Q: What does r2SCAN with HSE06 band edges give for oxygen-site nitrogen in CaBaO2 (Pnma) (4c site (0.22, 0.25, 0.48))?
A: The number of unpaired spins in charge state +3 is 2, the number of unpaired spins in charge state +2 is 1, the number of unpaired spins in charge state +1 is 0.00, the number of unpaired spins in charge state 0 is 1 and the number of unpaired spins in charge state -1 is 0.00.

Q: What does DFT (r2SCAN) give for Al4PdY5(001) surface (P4/mmm) (outermost layer Y, subsurface Al, Y, Al, Y and Pd and, on the other side, outermost layer Al, subsurface Y, Al, Y and Pd)?
A: The surface energy averaged over both terminations is 1.45 J m-2 and the average tensile surface stress (τ11 + τ22)/2 is 1.2 N/m.

Task: estimate the r2SCAN+rVV10 with HSE06 band edges result for the sulfur self-interstitial in PdGeS3 (C2/m) (remark: further charges may be stable).
Answer: PL FWHM (300 K, electron capture, initial charge +2) 0.36 eV

Task: estimate the DFT (r2SCAN) result for a random alloy of Cu1.5Ag0.5O (Pn-3m).
Answer: average volume per atom 14 A^3/atom

Q: What does DFT (r2SCAN) give for a substitutionally disordered alloy of Ti0.5Fe0.5Pt3 (Pm-3m)?
A: The average volume per atom is 15 A^3/atom.

Task: estimate the r2SCAN with HSE06 band edges result for oxygen-site sulfur in AgMoO6P (P2_1/c) (4e site (0.04, 0.16, 0.76)).
Answer: number of unpaired spins in charge state +4 0.00, number of unpaired spins in charge state +3 1, number of unpaired spins in charge state +2 0.00, number of unpaired spins in charge state +1 1 and number of unpaired spins in charge state 0 0.00

Q: What does hybrid DFT (HSE06) give for a vacancy of Si next to interstitial O in zinc-blende SiGe (F-43m) (an ordered alloy) (remark: v_Si–O_i(0) can rearrange into a lower defect; shallow levels aren't counted)?
A: The maximum stable defect charge q is 0 e.

Q: What does r2SCAN+rVV10 give for potassium bicarbonate (KHCO3) (P2_1/c)?
A: The energy cost of exfoliation per unit area (ΔE_exf) is 50.2 meV/Å², the exfoliation energy per atom is 84 meV/atom, the exfoliation energy E_exf with the layer frozen at its bulk geometry is 65.2 meV/Å², the monolayer IP is 5.99 eV and the monolayer electron affinity is 0.64 eV.

Q: What does r2SCAN with HSE06 band edges give for phosphorus-site oxygen in Al2Ga3P3S3 (Pmm2) (Wyckoff position 2g (0, 0.17, 0.24), chemical potential limit giving the lowest defect formation energy) (remark: further charges may be stable)?
A: The defect formation enthalpy with the Fermi energy at midgap is 2.95 eV.

Task: estimate the DFT (r2SCAN) result for a neutral indium vacancy in InScO3 (R-3) (μ_In at the In-rich limit).
Answer: defect formation energy 8.9 eV

Task: estimate the r2SCAN with HSE06 band edges result for a silicon vacancy in β-dicalcium silicate (remark: further charges may be stable).
Answer: (+/2+) defect level above the top of the valence band 1.35 eV, (+/2+) defect level below the bottom of the conduction band 5.29 eV, (0/+) defect level above the top of the valence band 1.69 eV, (0/+) defect level below the bottom of the conduction band 4.96 eV, (2−/0) defect level above the top of the valence band 2.62 eV and (2−/0) defect level below the bottom of the conduction band 4.02 eV

Task: estimate the r2SCAN with HSE06 band edges result for silicon-site arsenic in orthorhombic ruthenium sesquisilicide (Wyckoff 8d, x = 0.13, y = 0.4, z = 0.4, optimal growth conditions for forming this defect) (remark: further charges may be stable).
Answer: defect formation enthalpy with the Fermi energy at midgap 0.54 eV